First-principles data

Formula & Space group & System & Functional & Chemical ordering energy from an ML potential on its own optimized structures, without DFT reoptimization [meV atom⁻¹] \\
\hline
Lu6Nb3C8 & P-31m & pair: Lu Nb & a learned potential, in random cells that it relaxed and DFT didn't & 6 \\
Li2Mg2W2O9 & P3c1 & pair: Li Mg & a learned potential, in random cells that it relaxed and DFT didn't & 4 \\
Sc6Nb3C8 & P-31m & pair: Nb Sc & a learned potential, in random cells that it relaxed and DFT didn't & 9 \\
Sc3SbTe3 & I4132 & pair: Sb Te & a learned potential, in random cells that it relaxed and DFT didn't & 71 \\
Ti3Ru6AlSi2 & Immm & pair: Al Si & a learned potential, in random cells that it relaxed and DFT didn't & 1 \\
Cr2TiO5 & C2/c & pair: Cr Ti & a learned potential, in random cells that it relaxed and DFT didn't & -12 \\
GdTiTaO6 & P21/c & pair: Ta Ti & a learned potential, in random cells that it relaxed and DFT didn't & 8 \\
ordered Hf0.4Zr0.2Ti0.4OsIrAl & C2 & pair: Ir Os & a learned potential, in random cells that it relaxed and DFT didn't & 6 \\
Hf6W3Mo2Re6Zn & R-3m & pair: Re W & a learned potential, in random cells that it relaxed and DFT didn't & -2 \\